DFT results

## Al dangling bond backed by three N, with the Al replaced by Mg, near the Si₃N₄/polar Al₀.₂₅Ga₀.₇₅N interfaces, 0.7 Å into the Al0.25Ga0.75N from interface 1, the metal face, (0001), of Al0.25Ga0.75N against Si3N4
HSE06 results
remark: one site in one model; this method missed its lab check
isotropic part of the 25Mg hyperfine tensor at the atom with the largest spin, charge state -1: -49.7 MHz